First-principles data

PBEsol gives diffusion of the pair of substitutional Zn and a vacancy on Si sites along the coincidence interface of tetragonal MoSi2(110) with Ti-terminated TiN(111) (coincidence-site match of 4:9 surface cells, θ = 0.1°, TiN strain 0.9%, 0.6%) (remark: the same calculation in r2SCAN missed its lab check; an idealized interface) a ΔE$_m$ ([$\bar{1}$11]) of 1.97 eV, an in-plane diffusion barrier ⊥ [$\bar{1}$11] of 1.97 eV and an excess migration barrier over bulk for the easiest direction of 1.38 eV. LAK ΔSCF on r2SCAN geometries predicts that an O atom (neighbours In at 2.11 Å (which has 6 O), In at 2.11 Å (5 O), In at 2.17 Å (6 O), In at 2.58 Å (4 O); 3.72 Å from the defect) at an O vacancy holding one H (charge -1; as H on metal; the missing O was bonded to 2 In and 2 Zn; nearest metals Zn at 1.9 Å, In at 2.2 Å, In at 2.3 Å, Zn at 2.3 Å and Zn at 3.0 Å) in a-In–Ga–Zn–O with cation ratio In:Ga:Zn = 3:1:1 (remark: not checked against measurements; a learned potential made the glass; it may ionize in a larger cell; metals trap two of the electrons, and in HSE06 such forms are almost never as stable as charge +1; without the cell's charged background, about 0.2 eV higher per unit of positive charge) has an O 1s core-level binding energy shift relative to the O average in the defect-free film of -0.23 eV. ωB97M-V/C-PCM//B3LYP-D4 gives the aqueous cleavage of the Si-Si bond of SiF3-SiH2PH2 (a cluster model of phosphorus-doped silicon) by F⁻ (plus 3 explicit H2O, etchant conc. 1 M, proceeding associatively) (remark: this method missed its lab check) an effective activation Gibbs energy at 25 °C (maximum rise above the lowest preceding minimum, reactants included) of 67.3 kJ/mol and a decadic logarithm of the Eyring–Polanyi rate per bond in s⁻¹ at 25 °C with etchant at 1 mol dm⁻³ of 1.0. rev-vdW-DF2 gives the band of the Si-O stretch of O bonded to Hf and Si (mixed with the Hf-O stretch of O bonded to Hf and Si; one mode per cell) at the reacting site after the step O-HfCl3* + MeOH → O-HfCl2(OMe)* + HCl (earlier: HfCl4 binds at O-H and loses Cl as HCl) on α-cristobalite SiO$_2$(101) with a single-silanol density of 4.9 nm⁻² (cell area 1.6 nm²) (remark: not checked against measurements; the product may have lower forms) an I$_{IR}$ per cell (E ⊥ surface) of 210 km/mol. r2SCAN+rVV10 predicts that the etch step (*Si)3SiBr + MeOH(g) → (*Si)3Si(OCH3) + HBr(g) (MeOH replacing Br) on Br-covered Si(111) with one adatom bound to each topmost Si (1.15 nm² surface cell) has a Si-O distance at the transition state (a bond that the reaction forms) of 1.84 Å, a Br-H distance at the transition state (a bond that the reaction forms) of 1.94 Å, an oxygen–hydrogen separation in the transition state for the bond that breaks of 1.03 Å and a silicon–bromine separation in the transition state for the bond that breaks of 2.95 Å. optB88-vdW//rev-vdW-DF2 gives the elementary step HCOOH* → HCOO* + H* on CO-covered Ru(10$\bar{1}$5) with 8.9 preadsorbed CO per nm² (surface cell area 1.35 nm²) (remark: not checked against measurements; the layer rearranges into a higher form than its reference, and a lower one may exist; the search may have missed a lower arrangement of the layer) a reaction energy E$_{rxn}$, non-interacting separate adsorbates of -0.55 eV. HISS gives H_i near SiO$_2$/4H-SiC on the polar (0001) and (0001̄) faces (model 3) (interface 2, 4H-SiC(000$\bar{1}$) (C face) against a-SiO$_2$, site 2.0 Å into the SiO$_2$, nearest neighbours 1 C for charge +1 and 1 C for charge -1) (remark: one site in one model; a metastable level in HSE06; includes a wider rearrangement of the stack; its rebonding leaves an atom further out short of a bond; the H stays a proton, with its electrons on the stack's own atoms; its depth differs with its charge; the same calculation in HSE06 missed its lab check) a thermodynamic charge-state transition energy (+1/0) measured from the valence band top of 4H-SiC of 1.83 eV and a thermodynamic charge-state transition energy (0/-1) measured from the valence band top of 4H-SiC of 0.76 eV. harmonic transition-state theory on r2SCAN+rVV10//rev-vdW-DF2 gives MoO$_2$Br$_2$* → MoOBr$_2$* + O* on Mo(321) with 10.8 × 10¹⁴ O atoms/cm² present beforehand (surface cell area 1.11 nm²) (remark: the same calculation in rev-vdW-DF2 missed its lab check on clean surfaces' barriers; the barrier may be too high, as the path starts above the reactants' lowest state; the saddle has no imaginary mode on a rigid slab; the surface itself rearranges; the layer rearranges into a higher form than its reference, and a lower one may exist; may be too fast, as any rise to the separated fragments isn't counted) a log10(s$_r$) at 300 °C, with s$_r$ the reactive sticking coefficient without blocking by the layer of 0.0. r2SCAN-D4/SMD//B3LYP-D4 gives the aqueous cleavage of the Ge-Ge bond of GeH3-GeH3 (a cluster model of germanium) by acid hydrolysis with H3O⁺ (with 3 extra water molecules treated explicitly, 1 mol L⁻¹ etchant, direct pathway involving no adduct) (remark: this method missed its lab check; the change with temperature is unreliable; ωB97M-V's barriers for Ge and SiGe are far above those from measured etch rates) a decadic logarithm of the Eyring–Polanyi rate per bond in s⁻¹ at 80 °C with etchant at 1 mol dm⁻³ of -15.0 and a decadic logarithm of the Eyring–Polanyi rate per bond in s⁻¹ at 160 °C with etchant at 1 mol dm⁻³ of -11.3. r2SCAN on r2SCAN+rVV10 geometries predicts that one H2O molecule in CaMgSi$_2$O$_6$ (amorphous) (at one cell's bottleneck, in a ring of 4 Ca, 1 Si and 5 O atoms, centred 1.83 Å from the nearest atom of the undisturbed glass, closest contact H to O 1.47 Å) (remark: not checked against measurements; a learned potential made the glass; bonds of the glass change; for the intact gas, which may also react with the glass) has an E$_{TS}$ − E$_{gas}$ for permeation (TS: highest point of the easiest path through the glass, gas: free-gas reference state) of 0.51 eV and an E$_a$ for diffusion (highest transition state on the easiest route through the glass vs. the most stable site) of 1.34 eV. r2SCAN on r2SCAN+rVV10 geometries gives a free-standing (001) film of 6 cation layers cut from polar orthorhombic (Pca21) Hf0.5Zr0.5O2 (polar axis c, Hf and Zr in alternate planes, 1×2 cell, with 2 × (OH⁻ added on the positive face and H⁺ added on the negative face), doped with 2 Dy for Hf and 1 O vacancy per 53 Å² cell, dopants in the middle layers) (remark: not checked against measurements; includes the doped film's leaving its phase; includes a move of the O vacancy to the surface) a ΔE$_{sol}$ per Dy, C-type Dy$_2$O$_3$ → m-HfO$_2$ of -0.368 eV per Dy. r2SCAN predicts that an O atom (bonded to 2 In, 1 Ga and 1 Zn; 3.86 Å from the defect) at interstitial H (charge +1; as a hydroxyl; nearest metals Ga at 2.4 Å, Ga at 2.6 Å, Ga at 2.6 Å, In at 2.6 Å and In at 2.9 Å) in a-In–Ga–Zn–O with cation ratio In:Ga:Zn = 3:2:1 (remark: such values missed their lab check; a learned potential made the glass; the sign means little, as η is near 1) has an oxygen-17 quadrupolar coupling C_Q of 2.45 MHz and an electric field gradient asymmetry parameter of 0.91. r2SCAN predicts that Pd at the Si position (Pd$_\text{Si}$) in hafnon (HfSiO$_4$) (remark: the spin is unsure) has a no. of unpaired electrons for defect charge +2 of 0.0, a no. of unpaired electrons for defect charge +1 of 1, a no. of unpaired electrons for defect charge 0 of 0.0, a no. of unpaired electrons for defect charge -1 of 1, a no. of unpaired electrons for defect charge -2 of 0.0 and a no. of unpaired electrons for defect charge -3 of 1. HSE06 predicts that Sr at the Hf position adjacent to Ti at the Hf position (Sr$_\text{Hf}$–Ti$_\text{Hf}$) in polar orthorhombic HfO$_2$ [Pca2$_1$] (ground-state structure at each charge state q) (remark: the pair may not be bound; not checked against measurements) has a charge-state -4 relaxation volume, Fermi level pinned to the valence band edge of 19.7 Å^3 and a relaxation volume at charge -4, Fermi level at the bottom of the conduction band of 14.1 Å^3. r2SCAN gives an O atom (bonded to 2 Ga and 1 Zn; 3.89 Å from the defect) at an O vacancy (charge +2; the missing O was bonded to 2 Ga and 1 Zn; nearest metals Zn at 2.0 Å, Ga at 2.4 Å, Ga at 3.0 Å, Zn at 3.5 Å and In at 3.6 Å) in a-In–Ga–Zn–O with cation ratio In:Ga:Zn = 1:4:1 (remark: such values missed their lab check; a learned potential made the glass) an oxygen-17 quadrupolar coupling C_Q of 5.76 MHz and an electric field gradient asymmetry parameter of 0.50. r2SCAN+rVV10 gives the etch step CF4(g) → CF3 (on 2 Ti) + F (on 1 Ti) (CF4 breaking its C-F bond) on clean TiN(100) (1.16 nm² surface cell) a zero-point energy correction to the activation barrier, relative to the adsorbed state of -0.08 eV, a ZPE correction to E$_{TS}$ (referenced to separated reactants) of -0.07 eV, a zero-point energy correction to the pre-reaction adsorption energy of 0.02 eV and a zero-point correction to ΔE$_r$, infinitely separated reactants to product of -0.08 eV. RPBE//rev-vdW-DF2 predicts that CH$_2$C* → CH$_2$* + C* on the (101) facet of θ-CuAl$_2$, Al/Cu-terminated (remark: the surface itself rearranges) has a forward barrier E$_a$,fwd, referenced to the adsorbed reactant of 1.83 eV. r2SCAN predicts that Cu solute at the Σ5(310)[001] STGB in bcc Ta (on the Ta site under the strongest compression, 1 solute/1.04 nm²) (remark: this method missed its lab check) has a segregation energy ΔE$_{seg}$ from a bulk Ta substitutional site (negative if bound) of -0.14 eV. DD-PBE0 on HSE06 geometries gives F at the O position adjacent to Y at the Ge position (F$_\text{O}$–Y$_\text{Ge}$) in α-quartz GeO$_2$ [P3$_1$21] (charge +1, spin 1/2, about C1 symmetry, nucleus: Ge with 4 O at 1.73 to 1.80 Å, 1.8 Å from the atom with the most spin) (remark: the isotropic part lacks core polarization) a ⁷³Ge Fermi contact hyperfine interaction of 22.2 MHz and a b(⁷³Ge) (hyperfine tensor with A∥ = a + 2b) of 0.54 MHz. PBEsol on r2SCAN geometries gives Sn migration by the vacancy mechanism in TaC [Fm-3m] (on C's site, paired with a vacancy of C) (remark: not checked against measurements) an E$_b$(solute–vacancy), with E$_b$ > 0 for attraction of 0.26 eV. binary-encounter-Bethe (BEB) theory on Hartree-Fock orbitals with an ωB97M-V threshold predicts that gaseous CrO2(NEtMe)2 (name: bis(ethylmethylamido)dioxochromium) (remark: not checked against measurements; its ionization threshold is unsure) has a Maxwellian electron-impact ionization rate coefficient at T$_e$ = 2 eV of 5.8e-16 m³/s, a Maxwellian electron-impact ionization rate coefficient at T$_e$ = 3 eV of 4e-15 m³/s, a Maxwellian electron-impact ionization rate coefficient at T$_e$ = 5 eV of 2.6e-14 m³/s and a Maxwellian electron-impact ionization rate coefficient at T$_e$ = 10 eV of 1.5e-13 m³/s. HSE06 predicts that Y at the Al position adjacent to Zn at the Al position (Y$_\text{Al}$–Zn$_\text{Al}$) in wurtzite AlN (charge +1, spin 1, about C1 symmetry, nucleus: Al with 4 N at 1.87 to 1.91 Å, 4.34 Å from the atom with the most spin) (remark: the isotropic part lacks core polarization) has a smallest-magnitude principal component of A(²⁷Al) of -11.1 MHz, an aluminum-27 A-tensor principal value ranked second by magnitude of -12.8 MHz and a ²⁷Al principal hyperfine constant A$_{ii}$ (largest in magnitude) of -12.9 MHz. detailed balance with unit sticking on rev-vdW-DF2 gives CH$_3$CHCH$_2$(ads) on Mo$_5$Si$_3$(110) with Si termination (remark: this method missed its lab check on binding energies) a log10(k$_{des}$/s⁻¹) at 200 °C of 3.6, a log10(k$_{des}$/s⁻¹) at 300 °C of 6.0 and a log10(k$_{des}$/s⁻¹) at 400 °C of 7.7. r2SCAN gives interstitial Co in amorphous SrTiO$_3$ (in the +2 charge state, mean over the most stable site of each cell) (remark: a learned potential made the glass) a Bader charge on the Co atom of 1.26 e and a M$_{tot}$ of 3 μ_B. HSE06 predicts that Mo at the In position adjacent to a vacancy on the In sublattice (Mo$_\text{In}$–V$_\text{In}$) in bixbyite In$_2$O$_3$ (first In site 6-coordinate by O, mean 2.19 Å, second In site 6-coordinate by O, mean 2.19 Å, spin-only moments 0 μB (charge +2) and 1 μB (charge +1), charge +1 in a higher-lying local minimum) (remark: one charge is never the lowest (negative U); the host also self-traps holes; such energies were too low in their lab check) has a vertical emission energy for radiative hole capture at charge state +1 of 1.01 eV. r2SCAN on PBEsol geometries predicts that randomly distributed Rh_Ni substitutional defects in NiSi [Pnma] (defect-to-lattice-site ratio 12.0:100, corresponding to 24% of the nickel positions) (remark: a cell changed shape, which a film might not allow) has a density of states at the Fermi level of 0.25 states/(eV atom). r2SCAN gives interstitial Ag (Ag$_\text{i}$) in zincblende GaP [F$\bar{4}$3m] (lowest-energy structure on the migration pathway) (remark: a rival form or path lies close; not checked against measurements) a charge-state +1 relaxation volume, Fermi level pinned to the valence band edge of 18.2 Å^3 and a relaxation volume at charge +1, Fermi level at the bottom of the conduction band of 15.1 Å^3. ωB97M-V//r2SCAN+rVV10 predicts that the reaction H2O → OH* + H* (dissociative adsorption) on clean GaN(10$\bar{1}$0) (0.99 nm² surface cell) (remark: not checked against measurements) has an E$_{rxn}$ (product vs. separated reactants) of -2.14 eV and a reaction energy at the most stable site found, from separated reactants to product of -2.50 eV. r2SCAN+rVV10 gives Ti(NMe2)4 adsorbed on fluorinated rutile SnO2(110), with 4.7 terminal F and 4.7 bridging F per nm² (coverage 0.78 per nm², reacted: its Ti on 2 F, rearranged, and in the adsorbate 1 Ti-N bond opened and 1 N-N bond formed) (remark: not checked against measurements; electrons probably enter the slab's conduction band, so it's sensitive to the cell and method; depends on the slab's thickness; other products may be lower) a reactive chemisorption energy, gas-phase reference (negative = exothermic) of -2.61 eV. r2SCAN gives an O atom (bonded to 1 In and 3 Zn; 3.62 Å from the defect) at an O vacancy holding two H (charge 0; as two H on metals; the missing O was bonded to 2 In and 2 Zn; nearest metals In at 2.0 Å, Zn at 2.0 Å, Zn at 2.2 Å, In at 2.7 Å and Ga at 3.3 Å) in InGaZnO$_4$ (amorphous, quench rate = 3 K/ps) (remark: not checked against measurements; a learned potential made the glass; with the core hole its sign may differ) a ΔE$_B$(O 1s, initial state) with respect to the pristine-film O average of -0.15 eV and an O 1s binding energy shift without final-state effects, relative to the same atom in the absence of the defect of -0.08 eV. r2SCAN gives C diffusion along the Σ13 (320)[001] symmetric tilt grain boundary in fcc Cu (remark: this method missed its lab check) a segregation energy relative to the most stable site in bulk Cu (negative = favourable) of -0.70 eV. PBE0-D3(BJ) on r2SCAN+rVV10 geometries gives the reaction Si-CH3 + H2S → Si-SH + CH4 of one molecule with one Si-CH3 bond in a-SiC:H (42 at.% H, Si$_{40}$C$_{44}$H$_{60}$) (at one 1.89 Å Si–C bond chosen for a low-energy product, with the attacked Si bonded to 4 C and the leaving C bonded to 3 H and 1 Si at 104°, 109° and 122° to the bond) (remark: not checked against measurements; the glass is a bond-switching model) a pre-reactive complex energy relative to the separated reactants (free molecule and empty glass) of -0.15 eV.